First-principles data

crystal; space group; theory; calculated difference between the direct and fundamental band gaps (GLLB-SC) [eV]
ordered Hg0.25Cd0.75S; P-43m, no. 215; GLLB-SC; 0.00
Sr2P2Se6; P21/c; GLLB-SC; 0.00
Bi2Si3O9; P63/m, no. 176; GLLB-SC; 0.00
CsBSe3; P21/c, no. 14; GLLB-SC; 0.09